Q: What does DFT (r2SCAN) give for P trapped at a vacancy of N in ZrN (Fm-3m) (P next to 6 Zr) (remark: not checked against measurements)?
A: The binding energy E_b between the vacancy and the P interstitial (zero-point vibrations omitted, positive if binding is favourable) is 5.79 eV and the ZPE-corrected binding energy of interstitial phosphorus to the vacancy (positive for attraction) is 5.79 eV.

Task: estimate the DFT (r2SCAN) result for the V_C–P complex in cubic TaC (Fm3̄m) (P coordinated by 6 Ta) (remark: not checked against measurements; the small cell strains the interstitial, raising its energy).
Answer: binding energy E_b between the vacancy and the P interstitial (zero-point vibrations omitted, positive if binding is favourable) 5.52 eV and ZPE-corrected binding energy of interstitial phosphorus to the vacancy (positive for attraction) 5.52 eV

Task: estimate the r²SCAN+rVV10 on rescaled r²SCAN geometries result for the V_N–P complex in tetragonal Ti₂N (P4₂/mnm) (P coordinated by 6 Ti) (remark: not checked against measurements; the lowest interstitial has a host atom off its site, which may take a high barrier to reach; in the undisturbed crystal it would dissolve less, bind to vacancies more strongly and perhaps move faster).
Answer: binding energy E_b between the vacancy and the P interstitial (zero-point vibrations omitted, positive if binding is favourable) 1.94 eV and trapping energy of interstitial phosphorus at the vacancy (positive if trapping is favourable, including r2SCAN zero-point energy) 1.94 eV